When one Al adatom on Al(111) with substitutional Mg at x = 0.25 in the first atomic layer is calculated with r2SCAN+rVV10 (remark: the added element's arrangement is assumed), the distance to the closest Al atom at the transition state for the easiest surface hop is 2.51 Å, the height above the topmost atom of the clean surface at the saddle point of the lowest-barrier hop is 1.78 Å and the abs(ms) of the adatom from Hirshfeld partitioning, saddle point of the lowest-barrier hop is 0.00 μB.